{"compound": "CrIr", "space_group": "Pmma", "method": "r2SCAN meta-GGA", "net spin moment [μB per atom]": 0.00}
{"compound": "BaTiS3 (barium titanium sulfide)", "space_group": "Cmc2_1, #36", "system": "(100) surface", "method": "r2SCAN meta-GGA", "E_surf [J/m2]": 0.41}